Computed values

1. hydroxylated (101) face of α-cristobalite (SiO2) bearing 4.9 Q³ silanols per nm², etch step (*O)Si(OH)3 + HF(g) → *OH + SiF(OH)3(g) (HF breaking the last Si-O back bond; once the site has reacted with 2 H2O), simulation box with 1.63 nm² in-plane area: transition-state theory on HSE06-D3(BJ)//r2SCAN+rVV10 (remark: r2SCAN+rVV10 missed its lab check on barriers) log10 of the rate of passage through the TS in s⁻¹ per free site from the gas-phase reactant at 1 Torr and 250 °C -6.9, log10 of the rate of passage through the TS in s⁻¹ per free site from the gas-phase reactant at 1 Torr and 600 °C -3.4, common logarithm of the rate coefficient in s⁻¹ for crossing the barrier from the adsorbed state at 25 °C -14.0, common logarithm of the rate coefficient in s⁻¹ for crossing the barrier from the adsorbed state at 250 °C -2.8, common logarithm of the rate coefficient in s⁻¹ for crossing the barrier from the adsorbed state at 600 °C 3.2
2. single Zr atom on free-standing monolayer 1H-WS2 with a single W vacancy: HSE06+rVV10 on r2SCAN+rVV10 geometries (remark: the same calculation in r2SCAN+rVV10 missed its lab check) binding strength at the deepest site, measured from the isolated atom (positive if bound) 14.46 eV, energy of the lowest-energy site referenced to the adatom on the pristine sheet -12.12 eV
3. interstitial H2O (molecular or as 2 OH) in a-In-Ga-Zn-O with In:Ga:Zn = 1:3:6, at a site beside a void where it rests at charge 0 as two hydroxyls, with O bonded to Zn at 2.02 Å, Zn at 2.12 Å, In at 2.28 Å, and O bonded to Zn at 1.97 Å, Ga at 1.99 Å: r2SCAN meta-GGA (remark: a learned potential made the glass; not checked against measurements, and a related check on crystals missed; one site in one model) energy of the dissociated state (two OH groups) relative to the molecular state -0.41 eV
4. gaseous HfH4, name: hafnium tetrahydride: ωB97M-V without VV10//ωB97X-D3(BJ) molecular dipole moment 0.00 D
5. gas-phase reaction MoBr4 + SiH4 → MoHBr3 + SiH3Br: r2SCAN-D4//PBE0-D3(BJ) (remark: not checked against measurements) reaction enthalpy at 298 K 45.7 kJ mol⁻¹
6. gaseous HBr⁺, doublet, cation of: hydrogen bromide: ωB97X-D3(BJ) Br Hirshfeld charge 0.77 e, H Hirshfeld charge 0.23 e, Br Hirshfeld spin population 0.98, H Hirshfeld spin population 0.01
7. α-gallium(III) oxide, Ti at the Ga position: r2SCAN meta-GGA titanium Bader net charge at a total defect charge of +1 2.35 e
8. gas-phase metathesis of MoCl5 with SiH3N(CH3)2 to form Mo(N(CH3)2)Cl4 and SiH3Cl: ωB97M-V//ωB97X-D3(BJ) (remark: not checked against measurements) ΔH‡(298 K) relative to separated reactants on the doublet surface 0.6 kJ mol⁻¹
9. aluminum (Al) [Fm-3m, #225], substitutional vanadium atom: r2SCAN + defect scattering theory (remark: it's magnetic in only some functionals) dilute-limit defect resistivity per at.% 6.23 μΩ cm per at.%
10. the reaction Ru(EtCp)2* → Ru(cyclo[C(CHCH3)CHCHCHCH])(EtCp)* + H* on Ru(0001) precovered with 7.5 O per nm², 1.59 nm² cell: r2SCAN+rVV10//rev-vdW-DF2 (remark: the same calculation in rev-vdW-DF2 missed its lab check on clean surfaces' barriers; the barrier may be too high, as the path starts above the reactants' lowest state; any barrier to entering the layer is left out) apparent activation barrier, referenced to the gas-phase reactant -0.70 eV
11. amorphous In2O3, In atom (bonded to 6 O; 3.67 Å from the defect) at interstitial H (charge -1; as a hydroxyl; nearest metals In at 2.6 Å, In at 2.7 Å, In at 2.8 Å, In at 2.9 Å and In at 3.0 Å): HSE06 on r2SCAN geometries (remark: such values missed their lab check, which had only other elements; a learned potential made the glass; metals trap two of the electrons, and in HSE06 such forms are almost never as stable as charge +1; includes a lasting rearrangement of the glass; the sign means little, as η is near 1) C_Q (e²qQ/h) of ¹¹⁵In 101 MHz
12. first intermediate in HF-induced Si–O bond rupture in water for a Si(OH)2F–OSiH3 cluster representing SiO2, no further explicit waters, etchant at 1 mol/L, associative path; at this point: adduct: ωB97M-V/SMD//B3LYP-D4 bond order (Wiberg) of the Si–O linkage to the departing fragment 0.71, charge of the central Si in Knizia's intrinsic atomic orbital scheme 2.00 e, partial charge on the leaving oxygen from intrinsic atomic orbital analysis -1.03 e